Computed values

Q: What does r²SCAN+rVV10 give for sodium- and yttrium-codoped wurtzite ZnO, with 16.7% and 16.7% of cation sites occupied, respectively (zero stress, one Zn₃₂Na₈Y₈O₄₈ special quasirandom structure (SQS))?
A: The average effective coordination number of Zn is 3.9, the mean bond distance of Zn to its bonded neighbours is 1.976 Å, the average effective coordination number of Na is 4.0, the mean bond distance of Na to its bonded neighbours is 2.236 Å, the average effective coordination number of Y is 4.5 and the mean bond distance of Y to its bonded neighbours is 2.188 Å.

Q: What does r²SCAN+rVV10 give for ZnO, layered hexagonal, buckling suppressed by constraint, Cd dopant on 25% of cation sites (εxx = εyy = -3% referred to the wurtzite phase's (0001) plane, one SQS realization, Zn₃₆Cd₁₂O₄₈)?
A: The average effective coordination number of Zn is 3.4, the mean bond distance of Zn to its bonded neighbours is 1.896 Å, the average effective coordination number of Cd is 4.2, the mean bond distance of Cd to its bonded neighbours is 2.180 Å, the average effective coordination number of O is 3.2 and the mean bond distance of O to its bonded neighbours is 1.936 Å.